Crystal & Space group & Method & Remark & E$_{mix}$ (ref. In$_3$GaTe$_2$Se$_2$ and Al$_3$GaTe$_2$Se$_2$, both C2) [meV per atom] \\
\hline
GaIn$_2$AlTe$_2$Se$_2$ & #5 & AM05 & doubtful: the cell and its end members may not have kept one structure & 63.20 \\